First-principles data

HgLi4Sb2 [R-3m, No. 166]
functional: AK13
hole mass (harmonic mean over directions): 0.593 m_e